{"compound": "double perovskite Sr2YSbO6", "system": "n-type carriers", "method": "HSE06 with spin–orbit coupling", "Seebeck coefficient α for a doping density of 1e+18/cm³ at 600 K [μV K⁻¹]": -481, "Seebeck coefficient α for a doping density of 1e+19/cm³ at 600 K [μV K⁻¹]": -287, "Seebeck coefficient α for a doping density of 1e+20/cm³ at 600 K [μV K⁻¹]": -133, "Seebeck coefficient α for a doping density of 1e+21/cm³ at 600 K [μV K⁻¹]": -74}